Calculated properties

When Ca3Ce2TiP6 in C2/m is calculated with r2SCAN, the formation energy is -1.40 eV atom⁻¹.
We ran r2SCAN on tetragonal tantalum gallium germanide Ta5Ga2Ge in I4/mcm and found that its formation energy is -0.38 eV atom⁻¹.
When hexagonal niobium iron silicide Nb2FeSi3 in P63/mmc is calculated with r2SCAN, the formation energy is -0.53 eV atom⁻¹.
When monoclinic lead rhodium fluoride Pb2RhF7 in P21/c is calculated with r2SCAN, the formation energy is -2.30 eV atom⁻¹.
We ran r2SCAN+U on tetragonal nickel gallium chromium oxide NiGaCrO4 in P4122 and found that its formation energy is -2.03 eV atom⁻¹.
When monoclinic potassium lanthanum yttrium sulfide K3La2YS6 in C2/m is calculated with r2SCAN+rVV10, the formation energy is -2.20 eV atom⁻¹.
When orthorhombic Cs2PbGeO4 in Pmmn is calculated with r2SCAN, the formation energy is -1.69 eV atom⁻¹.
We ran r2SCAN on orthorhombic lithium manganese carbide LiMnC in Fddd and found that its formation energy is -0.02 eV atom⁻¹.